DFT results

gamma-tellurium(IV) oxide, +2% biaxial strain in the (100) plane | DFT (PBE) | electron effective mass m* 0.74 m_0
lithium zinc orthophosphate (space group #82), +2% uniaxial strain along [001] | GLLB-SC | electron effective mass m* 0.59 m_0